Simulation summary

PET-MAD (a learned potential) gives a Σ5(310) grain boundary in Cu with C in hole 1 and C in hole 3 and C for its roomy atom, in a 2-fold cell a grain boundary segregation energy per defect of -0.908 eV, a boundary energy γ of -0.131 J m-2 and an excess free volume of 0.877 Å.

PET-MAD (a learned potential) predicts that the Cu Σ11(113) GB with C and H co-segregated to interstitial sites 1 and 2 respectively has a grain boundary segregation energy per defect of 0.0676 eV, a boundary energy γ of 0.549 J m-2 and an excess free volume of 0.755 Å.

PET-MAD (a learned potential) predicts that the Σ5(310) Mo GB co-doped with O (interstitial position 1) and S (compact substitutional position) has a grain boundary segregation energy per defect of -2.21 eV and an excess free volume of 1.20 Å.

r2SCAN (relaxing) gives a Σ = 7 (123) CSL boundary in cobalt decorated with S in interstice 1 and P in interstice 2 a grain boundary segregation energy per defect of -1.50 eV, a boundary energy γ of -0.687 J m-2 and an excess free volume of 0.958 Å.

PET-MAD (a learned potential) gives a Σ3 (110) twist grain boundary in Mo with C at interstitial site 2 a grain boundary segregation energy per defect of -1.16 eV, a boundary energy γ of -0.23 J m-2 and an excess free volume of 0.261 Å.

PET-MAD (a learned potential) predicts that a Σ = 13 (510) boundary in copper with two atoms missing (one from the expanded site, one from the compressed site) has a grain boundary segregation energy per defect of -0.403 eV and an excess free volume of 0.708 Å.

PET-OMATPES (a learned potential, grain ang: 16, relaxed ang: 12) predicts that a Σ19(331) grain boundary in Co with B for its roomy atom has a grain boundary segregation energy per defect of -1.06 eV, a boundary energy γ of 0.112 J m-2 and an excess free volume of 0.595 Å.

PET-MAD (a learned potential) gives the Ru(10-12) GB with S_Ru at the compressed site a grain boundary segregation energy per defect of -1.14 eV, a boundary energy γ of -0.326 J m-2 and an excess free volume of 0.647 Å.

PET-MAD (a learned potential) gives Ru (10-15) GB with S_i (site 3) + O_Ru (loose site) + C_Ru (tight site) a grain boundary segregation energy per defect of -0.792 eV, a boundary energy γ of 0.527 J m-2 and an excess free volume of 0.956 Å.

r2SCAN (relaxing) gives a Σ5(310) grain boundary in Mo with P for its tight atom a grain boundary segregation energy per defect of -2.41 eV, an excess free volume of 0.769 Å and a specific resistance AR of 1.217 fΩ m².

PET-MAD (a learned potential) predicts that a 2-fold supercell of the tungsten Σ3(111) grain boundary containing interstitial boron at position 1 has a grain boundary segregation energy per defect of -2.71 eV, a boundary energy γ of 1.12 J m-2 and an excess free volume of 0.465 Å.

PET-MAD (a learned potential, grain ang: 16, relaxed ang: 12) gives a Σ13(320) grain boundary in Mo with S for its tight atom, in a 2-fold cell a grain boundary segregation energy per defect of -1.55 eV and an excess free volume of 0.282 Å.

DFT (r2SCAN) gives a Σ13(320) grain boundary in Cu with S for its tight atom a grain boundary segregation energy per defect of -0.398 eV, a boundary energy γ of 0.572 J m-2, an excess free volume of 0.900 Å and a specific resistance AR of 0.7093 fΩ m².

PET-MAD (a learned potential) gives a 2-fold supercell of the Σ3(112) tungsten grain boundary with fluorine in interstice 1 and sulfur replacing the host atom at the spacious site a grain boundary segregation energy per defect of -2.35 eV and an excess free volume of 1.08 Å.

PET-MAD (a learned potential, grain ang: 16, relaxed ang: 12) predicts that Σ9(114) Cu with O_i at GB site 1 and O_Cu at the loose GB site has a grain boundary segregation energy per defect of -0.709 eV, a boundary energy γ of -0.17 J m-2 and an excess free volume of 0.567 Å.

DFT (r2SCAN) gives a Σ5(310) grain boundary in Cu with S in hole 1 and O for its roomy atom a grain boundary segregation energy per defect of -1.00 eV, a boundary energy γ of -0.622 J m-2, an excess free volume of 1.50 Å and a specific resistance AR of 1.723 fΩ m².

DFT (r2SCAN) predicts that a (10-15) grain boundary in ruthenium with carbon filling interstices 1 and 3 and oxygen replacing the host atom at the crowded site has a grain boundary segregation energy per defect of -1.52 eV, a boundary energy γ of -0.28 J m-2 and an excess free volume of 0.723 Å.

PET-MAD (a learned potential) predicts that a (10-11) grain boundary in Ru with a vacancy at the tight site has a grain boundary segregation energy per defect of -1.06 eV and an excess free volume of 0.396 Å.

PET-MAD (a learned potential) predicts that a Σ9(221) grain boundary in Ir with S at interstitial sites 1 and 2 has a grain boundary segregation energy per defect of -1.90 eV and an excess free volume of 1.60 Å.

PET-MAD (a learned potential) gives a (10-11) grain boundary in Ru with C in hole 1 a grain boundary segregation energy per defect of -0.456 eV, a boundary energy γ of -0.155 J m-2 and an excess free volume of 0.437 Å.

r2SCAN (relaxing) gives a Σ5(310) tilt boundary in copper with carbon occupying interstice 2, the large-volume host atom replaced by sulfur and the small-volume host atom removed a grain boundary segregation energy per defect of -0.815 eV, a boundary energy γ of -0.0539 J m-2, an excess free volume of 1.40 Å and a specific resistance AR of 0.9333 fΩ m².

PET-MAD (a learned potential) gives the Rh Σ5(210) GB with interstitial S (site 1) and substitutional Si (large-volume site) a grain boundary segregation energy per defect of -0.815 eV and an excess free volume of 1.70 Å.

PET-MAD (a learned potential) predicts that a Σ13(320) Mo grain boundary with C and O at interstitial sites 1 and 2, respectively has a grain boundary segregation energy per defect of -2.02 eV, a boundary energy γ of -0.124 J m-2 and an excess free volume of 0.336 Å.

DFT (r2SCAN) gives a Σ = 13 (510) boundary in molybdenum with two atoms missing (one from the expanded site, one from the compressed site) a grain boundary segregation energy per defect of -3.00 eV, a boundary energy γ of 2.00 J m-2, an excess free volume of 0.226 Å and a specific resistance AR of 0.5838 fΩ m².

PET-MAD (a learned potential) predicts that a Σ19(331) grain boundary in Rh with P in hole 1 and P in hole 2 has a grain boundary segregation energy per defect of -1.42 eV, a boundary energy γ of -1.68 J m-2 and an excess free volume of 1.67 Å.

DFT (r2SCAN) predicts that the O-decorated Σ3(112) GB in Mo (interstitial position 3) has a grain boundary segregation energy per defect of -1.52 eV, a boundary energy γ of -1.32 J m-2, an excess free volume of 0.682 Å and a specific resistance AR of 1.512 fΩ m².

DFT (r2SCAN) predicts that a Σ3(112) grain boundary in Rh with S in hole 1 and Cl in hole 3 has a grain boundary segregation energy per defect of -1.34 eV, a boundary energy γ of -1.47 J m-2, an excess free volume of 2.70 Å and a specific resistance AR of 1.127 fΩ m².

DFT (r2SCAN) gives a Σ3 (112) twin boundary in iridium with phosphorus replacing the host atom at the crowded site a grain boundary segregation energy per defect of -0.829 eV, an excess free volume of 1.03 Å and a specific resistance AR of 0.8588 fΩ m².

PET-MAD (a learned potential) gives the second variant of the Σ19(331) boundary in iridium with the atom at the small-volume site removed a grain boundary segregation energy per defect of -1.77 eV, a boundary energy γ of 1.33 J m-2 and an excess free volume of 0.314 Å.

PET-MAD (a learned potential) predicts that the (10-11) ruthenium grain boundary containing an interstitial oxygen impurity in cavity 1 has a grain boundary segregation energy per defect of -1.12 eV and an excess free volume of 0.573 Å.

PET-MAD (a learned potential) gives the (20-23) ruthenium grain boundary containing an interstitial boron impurity in cavity 1 a grain boundary segregation energy per defect of -2.05 eV, a boundary energy γ of 0.433 J m-2 and an excess free volume of 0.338 Å.

PET-OMATPES (a learned potential) predicts that a Σ5(310) Co grain boundary (variant 2) interstitially doped with B (site 1) and S (site 3) has a grain boundary segregation energy per defect of -2.00 eV, a boundary energy γ of -1.52 J m-2 and an excess free volume of 1.25 Å.